- short-circuited TiN(111)/Hf₀.₅Zr₀.₅O₂(001)/TiN(111) capacitor with a polar Pca2_1 film and Ti-terminated electrodes, 8 cation planes thick, ordered alloy, rock-salt TiN strained to fit the film, abrupt single-domain model, polarization counted from cubic fluorite, with W in place of all the outermost cations and 1 O added for each outermost cation at its top interface, polarized away from the top interface, planes counted from the interface that the polarization points away from: r2SCAN+rVV10 (remark: not checked against measurements; the film became distorted at an interface) out-of-plane polar cation–anion displacement in cation layer 7 0.13 angstrom
- InGaZnO₄ in the R3m structure with 25% Pb occupancy of the In positions (dopant density 3.1×10²¹ cm⁻³), crystal with Ga and Zn in separate layers, periodic array of neutral dopants, at the undoped r2SCAN lattice, no spin-orbit coupling: LAK on r2SCAN geometries (remark: not checked against measurements; its carriers are neither clearly free nor bound; the conduction band edge is ill-defined) doping-induced shift of the lowest sublevel of the split conduction band edge (majority spin) -1.218 eV, majority-spin spectral weight of the lowest CBM sublevel 60 %, doping-induced shift of the second-lowest sublevel of the split conduction band edge (majority spin) 1.099 eV, spectral weight of the second-lowest level into which the conduction band edge splits, majority spin 38 %
- α-cristobalite SiO₂(101) surface with 4.9 single silanol groups per nm², band of the symmetric Si-H stretch of SiH2 bonded to Cl and O (one mode per cell) at the reacting site after the step O-SiMe3* + SiH2Cl2 → O-SiH2Cl* + SiMe3Cl (earlier: SiMe3(NMe2) binds at O-H and loses NMe2 as HNMe2), 1.6 nm² cell: r2SCAN+rVV10 (remark: such values missed their lab check in r2SCAN+rVV10; the product may have lower forms) harmonic vibrational frequency 2265 cm⁻¹, anharmonic vibrational frequency in the Morse approximation 2187 cm⁻¹, ω_harm (D in place of H) 1619 cm⁻¹
- ZnO, Tc on the Zn site, in its lowest form at each charge: HSEsol (remark: not checked against measurements) min eig(Pij), elastic dipole tensor, q = +1, EF − E_VBM = 0 (positive for expansion) 4.3 eV, intermediate principal double-force moment of the defect (elastic dipole, positive = expansive), charge +1, Fermi level at the top of the valence band 10.7 eV, largest elastic dipole eigenvalue at charge +1, Fermi energy at the valence-band maximum (positive if the lattice expands) 14.4 eV
- InP, Be-O pair (Be_In–O_P), in its lowest form at each charge: DD-r2SCAN trace of the relaxation volume tensor for q = +2, EF at the VBM 15.3 Å³, charge-state +2 relaxation volume, Fermi level pinned to the conduction band edge 43.4 Å³, min. slope of formation energy vs. (001) biaxial tensile strain across orientational variants of the defect, q = +2, EF = VBM -90 meV/%, maximum dE_f/dε over defect orientations for biaxial tensile strain in the (001) plane, q = +2, EF at the VBM -7 meV/%, strain sensitivity of the defect formation energy under [110] uniaxial tensile stress, signed minimum over orientations (q = +2, Fermi level at VBM) -58 meV/%, max ∂E_form/∂ε for [110] uniaxial stress, tension positive, maximum taken over orientations, charge state q = +2, εF = VBM 11 meV/%
- HfZrO₄ in Pc, W-H pair (W_Hf–Hᵢ), net spin 1 μB at charge +2 and 2 μB at charge +1, in a metastable form at charge +1: r2SCAN (remark: the pair isn't bound at some charges; this method missed its lab check) ε(+2/+1) − Ev 2.62 eV, Ec − ε(+2/+1) 1.85 eV
- GaAs, N-Sn pair (N_As–Sn_Ga), in its lowest form at each charge: DD-r2SCAN trace of the relaxation volume tensor for q = -1, EF at the VBM -9.6 Å³, charge-state -1 relaxation volume, Fermi level pinned to the conduction band edge -27.8 Å³, biaxial strain coefficient of the formation energy ((001) plane, tensile strain positive) in charge state -1, Fermi energy at the valence-band maximum 51 meV/%, strain sensitivity of the defect formation energy under [110] uniaxial tensile stress, signed minimum over orientations (q = -1, Fermi level at VBM) -32 meV/%, max ∂E_form/∂ε for [110] uniaxial stress, tension positive, maximum taken over orientations, charge state q = -1, εF = VBM 82 meV/%
- dissociation of adsorbed CH₃N(CH₂)CH₂ into CH₃N(CH)CH₂* and H* on Al-terminated Ni₂Al₃(10-11): rev-vdW-DF2 (remark: not checked against measurements) reaction energy E_rxn, non-interacting separate adsorbates 0.28 eV
- a-In–Ga–Zn–O with cation ratio In:Ga:Zn = 5:1:6, O atom (neighbours Zn at 1.97 Å (which has 5 O), In at 2.20 Å (6 O), In at 2.27 Å (4 O), In at 2.28 Å (5 O); 3.11 Å from the defect) at an O vacancy holding one H (charge 0; as H on metal; the missing O was bonded to 2 In and 2 Zn; nearest metals Zn at 1.9 Å, In at 2.0 Å, In at 2.0 Å, Zn at 2.3 Å and Zn at 3.1 Å): r2SCAN (remark: a learned potential made the glass; it may ionize in a larger cell; this form is never the stable one in HSE06) atomic s spin population ρs in the PAW sphere 0.009 electrons, spin-up minus spin-down p occupancy of the atom's PAW sphere 0.089 electrons
- an O vacancy holding one H in amorphous In2O3 (in cells of 150 atoms): r2SCAN (remark: a learned potential made the glass; not checked against measurements; only 5 of 12 sites gave a value; in r2SCAN it would probably ionise first at some sites) site-to-site standard deviation of the minimum single-hop barrier from metal-bound H to a hydroxyl, q = +1 0.37 eV
- single titanium adatom at the B-type step edge, with its triangular microfacet, on gold (111): RPBE (remark: the same calculation in r2SCAN+rVV10 missed its lab check on barriers; the adatom is metastable, as it's lower once it enters or rearranges the surface) Ea for hopping on the upper terrace 0.123 eV
- baddeleyite (ZrO₂), Cr on the Zr site, charge +1, spin 1/2, about C1 symmetry, nucleus: Zr with 7 O at 2.06 to 2.31 Å, 3.33 Å from the atom with the most spin: PBEsol on HSE06 geometries (remark: not checked against measurements) ⁹¹Zr quadrupole coupling constant CQ -32.6 MHz